Z phase (TaCrN), +0.5% (100) biaxial strain
functional: r2SCAN-L
V/N: 11.2 Å^3/atom

monoclinic Sc₂AlInO₆ (P2₁/c, No. 14)
functional: SevenNet-0+D3(BJ) (machine-learned potential)
V/N: 10.7 Å^3/atom